| Compound | System | Method | Remark | Binding energy (positive if bound) relative to interstitial F 6.3 Å into the amorphous InGaZnO4 (Fermi level at the VBM of amorphous InGaZnO4) [eV] | Binding energy (positive if bound) relative to interstitial F 6.3 Å into the amorphous InGaZnO4 (Fermi level at mid-gap of amorphous InGaZnO4) [eV] | Binding energy (positive if bound) relative to interstitial F 6.3 Å into the amorphous InGaZnO4 (Fermi level at the CBM of amorphous InGaZnO4) [eV] |
|---|---|---|---|---|---|---|
| oxygen vacancy with incorporated fluorine near the interface between amorphous Al₂O₃ and the amorphous InGaZnO₄ beneath it | 1.6 Å into the amorphous InGaZnO4 from interface 2 | DFT-HSE06 | one site in one model; includes a wider rearrangement of the stack; a lower structure may be missing; not checked against measurements | -1.36 | 1.26 | 1.39 |